According to r2SCAN meta-GGA, a Ga atom (bonded to 4 O; 2.96 Å from the defect) at interstitial H (charge -1; as H on metal; nearest metals Zn at 1.5 Å, Ga at 2.5 Å, Ga at 2.7 Å, In at 2.9 Å and Ga at 3.0 Å) in a-InGaZnO<sub>4</sub> (cooling rate 3 K/ps) (remark: not checked against measurements; a learned potential made the glass; usually not the lowest form at this charge; includes a lasting rearrangement of the glass; without the cell's charged background, about 0.2 eV higher per unit of positive charge; with the core hole its sign may differ) has a Ga 1s BE shift (initial state only) vs. mean Ga BE of the defect-free film of 0.14 eV and an initial-state ΔBE(Ga 1s) vs. the same atom without the defect of 0.18 eV. According to r2SCAN meta-GGA, a Ga atom (bonded to 5 O; to 4 O without the defect; 3.28 Å from the defect) at an O vacancy holding one H (charge -1; as H on metal; the missing O was bonded to 2 In and 1 Zn; nearest metals In at 1.7 Å, In at 2.1 Å, Zn at 2.1 Å, In at 3.4 Å and In at 3.5 Å) in a-In–Ga–Zn–O with cation ratio In:Ga:Zn = 4:2:3 (remark: not checked against measurements; a learned potential made the glass; metals trap two of the electrons, and in HSE06 such forms are almost never as stable as charge +1; without the cell's charged background, about 0.2 eV higher per unit of positive charge; with the core hole its sign may differ) has a Ga 1s BE shift (initial state only) vs. mean Ga BE of the defect-free film of -0.11 eV and an initial-state ΔBE(Ga 1s) vs. the same atom without the defect of -0.15 eV. According to r2SCAN meta-GGA, a Ga atom (bonded to 4 O; 3.90 Å from the defect) at interstitial H (charge +1; as a hydroxyl; nearest metals Ga at 2.4 Å, Zn at 2.6 Å, Zn at 2.7 Å, Zn at 2.8 Å and Ga at 3.2 Å) in a-In–Ga–Zn–O with cation ratio In:Ga:Zn = 1:3:6 (remark: not checked against measurements; a learned potential made the glass; without the cell's charged background, about 0.2 eV higher per unit of positive charge; with the core hole its sign may differ) has a Ga 1s BE shift (initial state only) vs. mean Ga BE of the defect-free film of -0.17 eV and an initial-state ΔBE(Ga 1s) vs. the same atom without the defect of 0.13 eV. According to r2SCAN meta-GGA, a Ga atom (bonded to 4 O; 2.64 Å from the defect) at an O vacancy (charge +2; the missing O was bonded to 1 Ga and 2 Zn; nearest metals Zn at 1.9 Å, Zn at 2.1 Å, Ga at 2.6 Å, Ga at 3.1 Å and Zn at 3.2 Å) in a-In–Ga–Zn–O with cation ratio In:Ga:Zn = 1:1:2 (remark: not checked against measurements; a learned potential made the glass; without the cell's charged background, about 0.2 eV higher per unit of positive charge; with the core hole its sign may differ) has a Ga 1s BE shift (initial state only) vs. mean Ga BE of the defect-free film of 0.30 eV and an initial-state ΔBE(Ga 1s) vs. the same atom without the defect of 0.57 eV. At the r2SCAN meta-GGA level, a Ga atom (bonded to 5 O; 3.96 Å from the defect) at an O vacancy holding one H (charge +1; as H on metal; the missing O was bonded to 2 Ga and 1 Zn; nearest metals Ga at 1.9 Å, Ga at 2.0 Å, Ga at 3.2 Å, Ga at 3.3 Å and Zn at 3.5 Å) in a-GaZnO (Ga:Zn = 5:1) (remark: not checked against measurements; a learned potential made the glass; without the cell's charged background, about 0.2 eV higher per unit of positive charge; with the core hole its sign may differ) shows a Ga 1s BE shift (initial state only) vs. mean Ga BE of the defect-free film of 0.07 eV and an initial-state ΔBE(Ga 1s) vs. the same atom without the defect of -0.06 eV. According to r2SCAN meta-GGA, a Ga atom (bonded to 4 O; 3.38 Å from the defect) at an O vacancy (charge 0; the missing O was bonded to 1 In, 1 Ga and 1 Zn; nearest metals Ga at 1.5 Å, In at 1.9 Å, Zn at 2.5 Å, Ga at 3.4 Å and Zn at 3.5 Å) in a-In–Ga–Zn–O with cation ratio In:Ga:Zn = 2:1:1 (remark: not checked against measurements; a learned potential made the glass; with the core hole its sign may differ) has a Ga 1s BE shift (initial state only) vs. mean Ga BE of the defect-free film of 0.13 eV and an initial-state ΔBE(Ga 1s) vs. the same atom without the defect of 0.04 eV. According to r2SCAN meta-GGA, a Ga atom (bonded to 4 O; 3.69 Å from the defect) at an O vacancy holding one H (charge -1; as H on metal; the missing O was bonded to 3 In and 1 Ga; nearest metals Ga at 2.3 Å, In at 2.3 Å, In at 2.4 Å, In at 2.5 Å and Zn at 3.1 Å) in a-In–Ga–Zn–O with cation ratio In:Ga:Zn = 1:2:1 (remark: not checked against measurements; a learned potential made the glass; it may ionize in a larger cell; metals trap two of the electrons, and in HSE06 such forms are almost never as stable as charge +1; includes a lasting rearrangement of the glass; without the cell's charged background, about 0.2 eV higher per unit of positive charge; with the core hole its sign may differ) has a Ga 1s BE shift (initial state only) vs. mean Ga BE of the defect-free film of -0.24 eV and an initial-state ΔBE(Ga 1s) vs. the same atom without the defect of 0.05 eV. At the r2SCAN meta-GGA level, a Ga atom (bonded to 4 O; 3.34 Å from the defect) at an O vacancy (charge +2; the missing O was bonded to 1 In and 2 Ga; nearest metals Ga at 2.4 Å, In at 2.5 Å, Ga at 2.9 Å, Ga at 2.9 Å and Ga at 3.3 Å) in amorphous In-Ga-Zn oxide (In:Ga:Zn = 1:4:1) (remark: not checked against measurements; a learned potential made the glass; without the cell's charged background, about 0.2 eV higher per unit of positive charge; with the core hole its sign may differ) shows a Ga 1s BE shift (initial state only) vs. mean Ga BE of the defect-free film of 0.15 eV and an initial-state ΔBE(Ga 1s) vs. the same atom without the defect of 0.26 eV. At the r2SCAN meta-GGA level, a Ga atom (bonded to 4 O; 3.14 Å from the defect) at an O vacancy (charge +2; the missing O was bonded to 4 Ga; nearest metals Ga at 1.9 Å, Ga at 2.1 Å, Ga at 2.4 Å, Ga at 2.6 Å and Ga at 3.1 Å) in amorphous Ga<sub>2</sub>O<sub>3</sub> (remark: not checked against measurements; a learned potential made the glass; without the cell's charged background, about 0.2 eV higher per unit of positive charge; with the core hole its sign may differ) shows a Ga 1s BE shift (initial state only) vs. mean Ga BE of the defect-free film of -0.03 eV and an initial-state ΔBE(Ga 1s) vs. the same atom without the defect of 0.15 eV. According to r2SCAN meta-GGA, a Ga atom (bonded to 5 O; 3.83 Å from the defect) at an O vacancy holding one H (charge -1; as H on metal; the missing O was bonded to 4 In; nearest metals In at 2.0 Å, In at 2.1 Å, In at 2.2 Å, In at 2.8 Å and Ga at 3.3 Å) in a-InGaO (In:Ga = 1:2) (remark: not checked against measurements; a learned potential made the glass; metals trap two of the electrons, and in HSE06 such forms are almost never as stable as charge +1; without the cell's charged background, about 0.2 eV higher per unit of positive charge; with the core hole its sign may differ) has a Ga 1s BE shift (initial state only) vs. mean Ga BE of the defect-free film of 0.10 eV and an initial-state ΔBE(Ga 1s) vs. the same atom without the defect of -0.02 eV. At the r2SCAN meta-GGA level, a Ga atom (with a share of the trapped electrons; neighbours O at 1.86, 1.90 and 1.96 Å; nearest metal In at 2.72 Å; 3.88 Å from the defect) at interstitial H (charge -1; as a hydroxyl; nearest metals Zn at 2.4 Å, In at 2.5 Å, In at 2.5 Å, In at 2.6 Å and In at 2.9 Å) in a-In–Ga–Zn–O with cation ratio In:Ga:Zn = 2:3:1 (remark: not checked against measurements; a learned potential made the glass; metals trap two of the electrons, and in HSE06 such forms are almost never as stable as charge +1; includes a lasting rearrangement of the glass; without the cell's charged background, about 0.2 eV higher per unit of positive charge; with the core hole its sign may differ) shows a Ga 1s BE shift (initial state only) vs. mean Ga BE of the defect-free film of -0.26 eV and an initial-state ΔBE(Ga 1s) vs. the same atom without the defect of -0.09 eV. According to r2SCAN meta-GGA, a Ga atom (bonded to 6 O; to 5 O without the defect; 2.58 Å from the defect) at interstitial H (charge -1; as a hydroxyl; nearest metals Ga at 2.4 Å, Ga at 2.4 Å, Ga at 2.6 Å, In at 2.9 Å and In at 3.1 Å) in a-InGaO (In:Ga = 1:1) (remark: not checked against measurements; a learned potential made the glass; it may ionize in a larger cell; metals trap two of the electrons, and in HSE06 such forms are almost never as stable as charge +1; includes a lasting rearrangement of the glass; without the cell's charged background, about 0.2 eV higher per unit of positive charge; with the core hole its sign may differ) has a Ga 1s BE shift (initial state only) vs. mean Ga BE of the defect-free film of -0.04 eV and an initial-state ΔBE(Ga 1s) vs. the same atom without the defect of -0.34 eV. According to r2SCAN meta-GGA, a Ga atom (bonded to 4 O; 3.66 Å from the defect) at an O vacancy (charge +2; the missing O was bonded to 3 In; nearest metals In at 2.2 Å, In at 2.9 Å, In at 3.0 Å, Zn at 3.1 Å and Ga at 3.6 Å) in amorphous In-Ga-Zn oxide (In:Ga:Zn = 2:1:2) (remark: not checked against measurements; a learned potential made the glass; without the cell's charged background, about 0.2 eV higher per unit of positive charge; with the core hole its sign may differ) has a Ga 1s BE shift (initial state only) vs. mean Ga BE of the defect-free film of 0.03 eV and an initial-state ΔBE(Ga 1s) vs. the same atom without the defect of 0.14 eV. At the r2SCAN meta-GGA level, a Ga atom (bonded to 4 O; 3.27 Å from the defect) at interstitial H (charge -1; as H on metal; nearest metals Zn at 1.7 Å, Zn at 2.0 Å, Zn at 2.2 Å, Zn at 3.0 Å and Ga at 3.2 Å) in a-GaZnO (Ga:Zn = 1:5) (remark: not checked against measurements; a learned potential made the glass; usually not the lowest form at this charge; without the cell's charged background, about 0.2 eV higher per unit of positive charge; with the core hole its sign may differ) shows a Ga 1s BE shift (initial state only) vs. mean Ga BE of the defect-free film of -0.51 eV and an initial-state ΔBE(Ga 1s) vs. the same atom without the defect of -0.21 eV. According to r2SCAN meta-GGA, a Ga atom (bonded to 4 O; 2.64 Å from the defect) at interstitial H (charge +1; as a hydroxyl; nearest metals Ga at 2.2 Å, Ga at 2.3 Å, Ga at 2.6 Å, Ga at 2.8 Å and Ga at 3.4 Å) in a-GaZnO (Ga:Zn = 2:1) (remark: not checked against measurements; a learned potential made the glass; without the cell's charged background, about 0.2 eV higher per unit of positive charge; with the core hole its sign may differ) has a Ga 1s BE shift (initial state only) vs. mean Ga BE of the defect-free film of -0.36 eV and an initial-state ΔBE(Ga 1s) vs. the same atom without the defect of -0.01 eV. At the r2SCAN meta-GGA level, a Ga atom (bonded to 4 O; 3.24 Å from the defect) at an O vacancy holding one H (charge -1; as H on metal; the missing O was bonded to 1 In, 1 Ga and 1 Zn; nearest metals Zn at 1.5 Å, Ga at 1.6 Å, In at 2.4 Å, Ga at 3.1 Å and Zn at 3.3 Å) in a-In–Ga–Zn–O with cation ratio In:Ga:Zn = 1:3:2 (remark: not checked against measurements; a learned potential made the glass; the structure isn't a minimum in HSE06; metals trap two of the electrons, and in HSE06 such forms are almost never as stable as charge +1; without the cell's charged background, about 0.2 eV higher per unit of positive charge; with the core hole its sign may differ) shows a Ga 1s BE shift (initial state only) vs. mean Ga BE of the defect-free film of -0.29 eV and an initial-state ΔBE(Ga 1s) vs. the same atom without the defect of -0.23 eV.